Computed values

Al2V2FeMn3 in Fmmm, orthorhombic by r2SCAN (remark: doubtful) -> density of states within about 0.2 eV of the Fermi level 0.595 states/eV per atom, spin polarisation near the Fermi level -12.02 %, largest spin moment on one atom 3.279 μB
Ga2In4PtLa in P4/mmm, tetragonal by LAK -> density of states within about 0.2 eV of the Fermi level 0.251 states/eV per atom
IrReMoGe in F-43m, cubic by PBEsol+SOC -> density of states within about 0.2 eV of the Fermi level 1.086 states/eV per atom
GeSi2C2Sn in I-4m2, tetragonal by LDA -> density of states within about 0.2 eV of the Fermi level 0.114 states/eV per atom
CuIrTi2Zr2 in P4/mmm, tetragonal by HSE06 -> density of states within about 0.2 eV of the Fermi level 0.391 states/eV per atom
AlGa2P2As in I4/mmm, tetragonal by BEEF-vdW -> density of states within about 0.2 eV of the Fermi level 0.517 states/eV per atom
Cu3Zr5 in P4/mmm, tetragonal, +1.5% biaxial strain in the (001) plane by PBEsol -> density of states within about 0.2 eV of the Fermi level 0.861 states/eV per atom, energy relative to the unstrained cell 3.191 meV/atom, mean in-plane stress, positive in tension 1.755 GPa
Mn2CoNi in Cmmm by PBEsol -> density of states within about 0.2 eV of the Fermi level 1.325 states/eV per atom, mean Fermi velocity 2.643 10⁵ m/s, spin polarisation near the Fermi level 37.00 %, largest spin moment on one atom 1.061 μB, magnetocrystalline anisotropy (positive for an easy axis) 0.024 meV/atom, magnetocrystalline anisotropy per volume (positive for an easy axis) 0.379 MJ/m³
BiCdIn3 in P2_1/m, monoclinic by PBEsol (remark: doubtful) -> density of states within about 0.2 eV of the Fermi level 0.438 states/eV per atom
BiZrTi in P4/nmm, tetragonal by PBEsol+U -> density of states within about 0.2 eV of the Fermi level 1.356 states/eV per atom
AlPt2Lu in Fm-3m, cubic, on the lattice of ScPt2Al by r2SCAN -> density of states within about 0.2 eV of the Fermi level 0.381 states/eV per atom, mean Fermi velocity 8.690 10⁵ m/s
Al5NiIrRu3 in P4mm, tetragonal by r2SCAN+rVV10 -> density of states within about 0.2 eV of the Fermi level 0.464 states/eV per atom